Calculated properties

crystal & system & theory & remark & shortest Ta–Al bond length between adsorbate and surface [Å] & minimum Ta-Ta bond length between adsorbate and surface [Å] \\
\hline
adsorbed Ta atom on the Al-terminated Al3Ta(110) surface precovered with 8.6 C atoms/nm² & 1.4 nm² of surface per periodic cell & rev-vdW-DF2 & the surface itself rearranges; an adsorbed atom has sunk below the surface; the layer has a lower arrangement that the search missed; may include a further rebuilding of the surface & 2.75 & 2.75 \\